At the BEEF-vdW level, Ru3RhAl8 in Immm shows a density of states within about 0.4 eV of the Fermi level of 0.349 states/eV per atom and an energy of mixing from RuAl2 and RhAl2 in the I4/mmm structure of 15.63 meV/atom.